- monoclinic S4Se2Sn2Zr in C2/m, isolated sheet, 1 layer: r2SCAN+rVV10 calculated band gap 1.01 eV
- Mg2AuAg in P4/mmm, neutral Ag vacancy, 32-atom cell, from the pure elements: PBEsol formation energy 0.59 eV
- ScTiCu4GaAl in P4/mmm, neutral Ga-on-Al antisite, 32-atom cell: LDA density of states within about 0.4 eV of the Fermi level 0.320 states/eV per atom
- Ga2VZn, thin film exposing the (100) face, about 9 Å thick, with Nb for the outermost V: PBEsol density of states within about 0.2 eV of the Fermi level 0.752 states/eV per atom, spin polarisation near the Fermi level 0.28 %, largest spin moment on one atom 0.211 μB
- rhombohedral Hf2Se6Ta in R-3, isolated sheet, 2 layers: HSEsol density of states within about 0.2 eV of the Fermi level 0.343 states/eV per atom
- TaZn3 in P63/mmc, (0001) surface, 20.0 Å film: SevenNet-l3i5 (machine-learned potential) surface energy 1.21 J/m2
- monoclinic HgI2Pb2S2 in C2/m: HSE06 volume 34.1 Å³/atom
- Ca2ScMoO6 in C2/m: PBEsol+DMFT largest lasting moment of a d shell in the paramagnet 0.712 μB, largest instantaneous moment of a d shell 1.636 μB
- orthorhombic AuScY2 in Imm2, (010)-oriented surface, 7.6 Å film: r2SCAN mean distance to the nearest neighbour 2.905 Å, distance between the film's outermost nuclei 5.618 Å, shortest distance between two atoms 2.775 Å
- monoclinic Pd3Te4 in C2/m: r2SCAN elastic Debye temperature 201.8 K
- orthorhombic AsCu3Se4 in Pmn21, neutral v_{Cu} (site 1 of 2), 32-atom cell: LDA density of states within about 0.4 eV of the Fermi level 0.381 states/eV per atom
- monoclinic GaPt2Zr2 in C2/c, (010)-oriented surface, 8.4 Å film: r2SCAN calculated band gap 0.00 eV
- orthorhombic Ag5Al3Sr2 in C222: LDA density of states within about 0.4 eV of the Fermi level 0.361 states/eV per atom
- monoclinic Ir6Sc5Sn in C2/m, neutral Ir_{Sc} (site 2 of 3), 24-atom cell: r2SCAN mean outward shift of the defect site's first shell of neighbours -0.033 Å, largest shift of a host atom 0.158 Å
- orthorhombic AuGa in Pnma, (110)-oriented surface, 4.7 Å film: LDA calculated band gap 0.00 eV [experiment: bulk AuGa (B31, Pnma): band gap = 0 eV (a metal, no gap)]
- orthorhombic BiMg2O6V in Cmcm, Cl_{O} (4-fold site), 1 in 24: BEEF-vdW (remark: doubtful: it includes the strain energy of another functional's geometry) substitution energy 3.40 eV
- orthorhombic Al2Au6Cu in Fmmm: r2SCAN density of states within about 0.2 eV of the Fermi level 0.270 states/eV per atom
- AsS2 in P21, V substituting for As (site 3 of 4), 1 in 8: r2SCAN+rVV10 net spin moment of the cell 2 μB, largest spin moment on one atom 1.774 μB
- LaAu9Zn3 in P-1, neutral Au interstitial, 26-atom cell: r2SCAN density of states within about 0.4 eV of the Fermi level 0.319 states/eV per atom
- tetragonal ErGa4V2 in I4/mmm, (101)-oriented surface, 4.0 Å film: PBEsol density of states within about 0.2 eV of the Fermi level 1.663 states/eV per atom, spin polarisation near the Fermi level -48.12 %, largest spin moment on one atom 2.555 μB
- hexagonal P3Sc7 in P63mc, neutral v_{Sc} (site 1 of 3), 40-atom cell, Sc-rich: r2SCAN formation energy 2.69 eV
- orthorhombic MoNiRuW in Pmmm, neutral Ni_{W}, 32-atom cell, from the pure elements: PBEsol formation energy 0.47 eV
- molybdenum phosphide, thin film exposing the (110) face, about 8 Å thick: HSE06 work function 4.43 eV
- tetragonal cerium dicarbide, (110)-oriented surface, 15.7 Å film: MACE-MPA-0 (machine-learned potential) surface energy 0.84 J/m2